First-principles data

With LDA (VWN), we obtain for AuBr (space group P42/ncm) a calculated smallest direct gap of 1.356 eV. Calculations on PtCoB2 (space group P2_1/m) (on the lattice of FeCoB2) with DFT (PBEsol) yield a mean distance to the nearest neighbour of 1.934 Å and a mean distance from the Pt site to its 7 nearest neighbours of 2.136 Å.